Si substituting for Co at the coincidence interface of B20 CoSi(001) with two sheets of graphene, one antisite atom per 0.77 nm², matched at 4:15 surface cells, rotated by 15°, graphene strained by 0.8% and -3% | r2SCAN+rVV10 (remark: not checked against measurements; an idealized interface, with no sites tried inside the graphene; r2SCAN probably overstates its magnetism; may not be fully relaxed; the host has moments that may be an artifact; the interface was relaxed in a higher electronic state) | minimum segregation energy over all sites, relative to a substitutional site in bulk CoSi (negative if bound): -2.00 eV
Si substituting for Co at the coincidence interface of B20 CoSi(001) with Ta-terminated WC-type TaN(0001), antisite on the most open Co site, 1.54 nm² per antisite atom, 8:21 surface-cell match, 0° rotation, TaN strain -0.5% and -1.5% | r2SCAN (remark: not checked against measurements; an idealized interface, with no sites tried inside the TaN; r2SCAN probably overstates its magnetism; the host has moments that may be an artifact; the interface was relaxed in a higher electronic state) | segregation energy E_seg (zero: solute substituting in bulk CoSi, negative: bound): -1.10 eV
Mn substituting for Co at the coincidence interface between O-terminated α-quartz SiO2(0001) and B20 CoSi(001), substituting for Co 1.7 Å from the interface plane, one solute atom per 1.54 nm², matched at 8:7 surface cells, rotated by 0°, SiO2 strained by 2.9% and 1.8% | r2SCAN (remark: not checked against measurements; an idealized interface, with no sites tried inside the SiO2; the partner has distorted; r2SCAN probably overstates its magnetism; the host has moments that may be an artifact; the interface was relaxed in a higher electronic state) | segregation energy E_seg (zero: solute substituting in bulk CoSi, negative: bound): -0.66 eV